Computed values

| Compound | Space group | Case | Theory | Remark | Result |
|---|---|---|---|---|---|
| HfZr3Pb2As2 | P-6m2 | - | PBEsol | - | average DOS within approximately ±0.4 eV of the Fermi level 0.632 states/eV per atom; energy difference ΔE with respect to the P3m1 ordered configuration -0.008 meV/atom |
| MgMnCo2 | #166 | - | PBEsol | doubtful | average DOS within approximately ±0.4 eV of the Fermi level 1.047 states/eV per atom; G_Hill 71.12 GPa; isotropic Young's modulus in the Voigt–Reuss–Hill (VRH) scheme 184.4 GPa; elastic constant C11 277.8 GPa; elastic constant C12 101.7 GPa; elastic constant C13 76.42 GPa |
| Y3ScGa2Se6 | #8 | - | HISS | - | average DOS within approximately ±0.4 eV of the Fermi level 0.387 states/eV per atom |
| CoIn3 | #136 | uniaxial ε_[110] = +2.25%, ε⊥ = 0 | r²SCAN | doubtful: the average over energy may be far from the value at the Fermi level itself, and can even change the other way | average DOS within approximately ±0.4 eV of the Fermi level 0.433 states/eV per atom |
| ZrNb2MoS8 | #156 | - | LDA | - | average DOS within approximately ±0.4 eV of the Fermi level 0.467 states/eV per atom |
| Co3PtNi2 | I41/amd | -1.2% biaxial strain in the (001) plane | r²SCAN | - | average DOS within approximately ±0.4 eV of the Fermi level 0.854 states/eV per atom; spin polarization around the Fermi energy -70.62 %; maximum site-projected spin moment 1.960 μ_B |
| Fe5In2Si | Fmmm | - | PBEsol | not the ground state | average DOS within approximately ±0.4 eV of the Fermi level 1.094 states/eV per atom; maximum site-projected spin moment 2.182 μ_B |
| TaMo3O8 | #148 | - | PBEsol | - | average DOS within approximately ±0.4 eV of the Fermi level 0.420 states/eV per atom; spin polarization around the Fermi energy 38.92 % |
| PdAg3Au3In5 | #156 | - | LDA | - | average DOS within approximately ±0.4 eV of the Fermi level 0.391 states/eV per atom |
| Ti2Rh2Co2ZnAl | P-4m2 | P-4m2 order with 67% unlike pairs | r²SCAN | - | average DOS within approximately ±0.4 eV of the Fermi level 0.588 states/eV per atom; E_rel (reference: P-4m2 ordering, 100% unlike pairs) 63.88 meV/atom |
| Mn2Pd12BiSb | #139 | FM spin arrangement | PBEsol | - | average DOS within approximately ±0.4 eV of the Fermi level 0.668 states/eV per atom; spin polarization around the Fermi energy 11.14 %; maximum site-projected spin moment 3.884 μ_B |
| SrCaMg2Cu4 | P4/mmm | - | PBEsol | - | average DOS within approximately ±0.4 eV of the Fermi level 0.429 states/eV per atom |
| LuCu6N8 | #225 | constrained to the LuCu6O8 lattice | SCAN | doubtful: the run may have ended in a false, metastable or unconverged electronic or spin state | average DOS within approximately ±0.4 eV of the Fermi level 0.601 states/eV per atom; maximum site-projected spin moment 0.000 μ_B |
| Cu4SiGeTe6 | #8 | - | r²SCAN | - | average DOS within approximately ±0.4 eV of the Fermi level 0.200 states/eV per atom |
| Pd5Ge | #12 | - | MS-PBEl | - | average DOS within approximately ±0.4 eV of the Fermi level 0.752 states/eV per atom |
| ordered Hf2.5Zr0.5Se4 | #1 | uniaxial ε_[001] = +1%, ε⊥ = 0 | WC | - | average DOS within approximately ±0.4 eV of the Fermi level 0.519 states/eV per atom |